First-principles data

La at the bcc Mo Σ5 (310)[001] symmetric tilt GB, substituted for the most compressed Mo atom, one solute atom per 0.78 nm² of grain boundary
functional: DFT (r2SCAN)
remark: this method missed its lab check
segregation energy from a substitutional site in bulk Mo (negative if bound): -0.13 eV